germanium impurity diffusion along the Σ7 [-111](321) STGB of FCC gold; PBEsol (remark: the same calculation in r2SCAN missed its lab check); ΔE for moving the solute from its most stable bulk Au site to the segregation site (negative = downhill): -0.62 eV